With GGA-PBEsol, we obtain for Pb5Se4Te [R-3m, #166] (-1% biaxial strain parallel to (0001)) a mean atomic volume of 29.1 Å^3/atom.